DFT results

hexagonal ZnTiO3 was studied in PBEsol (remark: without LO-TO splitting), where its highest phonon wavenumber at q = 0 (without LO–TO splitting) equals 691 cm⁻¹.
Within PBEsol, InAlPSb (space group Pmm2) (-3% [001] uniaxial strain) (remark: without LO-TO splitting) is found to have a highest phonon wavenumber at q = 0 (without LO–TO splitting) of 369 cm⁻¹.
Within MACE-MPA-0 (machine-learned potential), CsBa2AsCl2 (space group P-6m2) (+2.25% [11-20] uniaxial strain, lateral dimensions fixed) (remark: without LO-TO splitting) is found to have a highest phonon wavenumber at q = 0 (without LO–TO splitting) of 150 cm⁻¹.
Within MACE-MPA-0 (machine-learned potential), In4GeO8 (space group C2/m) (remark: without LO-TO splitting) is found to have a highest phonon wavenumber at q = 0 (without LO–TO splitting) of 671 cm⁻¹.
Li3Pb (space group Fm-3m) was studied in MACE-MPA-0 (machine-learned potential) (remark: without LO-TO splitting), where its highest phonon wavenumber at q = 0 (without LO–TO splitting) equals 304 cm⁻¹.
Na6AsBi (space group P-6m2) was studied in PBE+D3(BJ) (remark: without LO-TO splitting), where its highest phonon wavenumber at q = 0 (without LO–TO splitting) equals 220 cm⁻¹.
Within SevenNet-l3i5 (machine-learned potential), Hf3Mo3C4Si2 (space group P-3m1) (remark: without LO-TO splitting) is found to have a highest phonon wavenumber at q = 0 (without LO–TO splitting) of 619 cm⁻¹.
Within PBEsol, Mg3Mn (space group Pm-3m) (remark: without LO-TO splitting) is found to have a highest phonon wavenumber at q = 0 (without LO–TO splitting) of 296 cm⁻¹.